DFT results

Sr-Ca-Pt compound SrCa₂Pt in Pnma, neutral calcium self-interstitial (Caᵢ), 32-atom simulation cell by GGA-PBEsol (remark: doubtful) => net spin moment of the cell 0.436 μB, largest spin moment on one atom 0.014 μB
Ti-Mo-Ni-Al compound TiMoNi₂Al₄ in Pmm2, tungsten on the molybdenum site (WMo), substituted fraction x = 1/4 by optB88-vdW => density of states within about 0.4 eV of the Fermi level 0.674 states/eV per atom
gadolinium gallium oxide GdGa₃O₆ in C2/m by MS1 => mean electron effective mass 0.31 m_e
Ga₂NP in Pmc2₁, (110) facet, 6.1 Å thick by HSE => mean distance to the nearest neighbour 1.973 Å, distance between the film's outermost nuclei 4.950 Å, shortest distance between two atoms 1.827 Å
orthorhombic perovskite LaGaO₃, yttrium on the lanthanum site (YLa), Y doping level: 25% by HSE => lattice constant a 5.522 Å, lattice constant b 7.738 Å, lattice constant c 5.443 Å, mean distance from the doped site to its 8 nearest neighbours 2.456 Å, change in volume per atom -1.412 %
WSeTe in C2/m, 2D sheet, thickness of 2 layers by r2SCAN+D3(BJ) => mean distance to the nearest neighbour 2.614 Å, height between the outermost atoms 10.56 Å, mean spacing of the layers 6.832 Å
BaGeAs₂ in I4̄2d, (110) facet, 10.5 Å thick by HSE => surface energy 0.40 J/m2
BaRh2Si2 in P21/c by PET-OMAD-S (machine-learned potential) => formation energy -0.89 eV/atom